Q: What does r2SCAN give for an In atom (bonded to 5 O and 1 H; to 6 O without the defect; 2.20 Å from the defect) at an O vacancy holding two H (charge +2; as one H on metal and a hydroxyl; the missing O was bonded to 1 In and 2 Ga; nearest metals Ga at 1.7 Å, In at 2.2 Å, Ga at 2.5 Å, Zn at 3.0 Å and Ga at 3.5 Å) in reduced-density amorphous InGaZnO4 (ρ = 5.53 g cm⁻³) (remark: such values missed their lab check, which had only other elements; a learned potential made the glass)?
A: The quadrupole coupling C_Q of ¹¹⁵In is -217 MHz and the field-gradient asymmetry η is 0.53.